Calculations on PdSn4 in Ccce (+3% uniaxial strain along [100]) with LAK yield a N(E) within ~0.2 eV of EF of 0.358 states/eV per atom. Calculations on Hf3Ti5Zn2 in Amm2 with vdW-DF-cx yield a N(E) within ~0.2 eV of EF of 1.158 states/eV per atom. Calculations on Mo5Nb in P-3m1 with TM yield a N(E) within ~0.2 eV of EF of 0.516 states/eV per atom. With PBEsol, we obtain for BiIn2Ni3 in P6/mmm (+0.75% isotropic strain within the (0001) plane) a N(E) within ~0.2 eV of EF of 0.703 states/eV per atom, a total energy per atom referenced to zero strain of 1.231 meV per atom and a mean in-plane stress (negative in compression) of 1.692 GPa. Calculations on Al4Fe3Mn2 in P-3m1 (at p = 8 GPa) with HSE06 (remark: doubtful) yield a N(E) within ~0.2 eV of EF of 0.192 states/eV per atom, a spin polarization around the Fermi energy of 21.83 % and a max. atomic spin moment ms of 3.400 μ_B. Calculations on Sn2NiInCu in P3m1 with LAK yield a N(E) within ~0.2 eV of EF of 0.394 states/eV per atom. Calculations on BaGdS2 in R-3m (-3.6% biaxial strain in the (0001) plane, other dimensions held) with PBEsol yield a N(E) within ~0.2 eV of EF of 0.515 states/eV per atom, an average band velocity magnitude at EF of 4.337 10⁵ m/s, a spin polarization around the Fermi energy of -40.78 %, a max. atomic spin moment ms of 6.737 μ_B, a total energy per atom referenced to zero strain of 31.70 meV per atom and a mean in-plane stress (negative in compression) of -5.908 GPa. Calculations on Ga4Ca2Eu in Immm with PBEsol yield a N(E) within ~0.2 eV of EF of 1.079 states/eV per atom, a spin polarization around the Fermi energy of 59.05 % and a max. atomic spin moment ms of 6.512 μ_B. Calculations on Au6MnHf in C2/m (under uniaxial strain of +3.6% in the [010] direction) with HISS yield a N(E) within ~0.2 eV of EF of 0.266 states/eV per atom, a spin polarization around the Fermi energy of 3.06 %, a max. atomic spin moment ms of 4.674 μ_B, a total energy per atom referenced to zero strain of 5.134 meV per atom and a uniaxial normal stress (compression negative) of 2.662 GPa. With HSE03, we obtain for NbW5Mo in Fmm2 (+0.75% biaxial strain in the (001) plane) a N(E) within ~0.2 eV of EF of 0.351 states/eV per atom. With PBEsol, we obtain for NbV2Si6 in C222 (on the lattice of NbV2Ge6) a N(E) within ~0.2 eV of EF of 0.551 states/eV per atom. Calculations on β-Hf with rev-vdW-DF2 yield a N(E) within ~0.2 eV of EF of 1.873 states/eV per atom and an average band velocity magnitude at EF of 3.973 10⁵ m/s. With PBEsol+SOC, we obtain for CuMnYP2 in I-4m2 (remark: not the ground state) a N(E) within ~0.2 eV of EF of 0.568 states/eV per atom, a max. atomic spin moment ms of 1.556 μ_B and a magnitude of the largest atomic orbital magnetic moment of 0.034 μ_B. With r2SCAN, we obtain for AlNi2B2 in Cmmm a N(E) within ~0.2 eV of EF of 0.225 states/eV per atom. Calculations on Pd2S3 in R-3 with LDA yield a N(E) within ~0.2 eV of EF of 0.409 states/eV per atom. Calculations on AuCu3Rh2La4 in Cm (+2% isotropic strain within the (001) plane) with PBEsol yield a N(E) within ~0.2 eV of EF of 0.633 states/eV per atom, a total energy per atom referenced to zero strain of 4.043 meV per atom and a mean in-plane stress (negative in compression) of 1.505 GPa.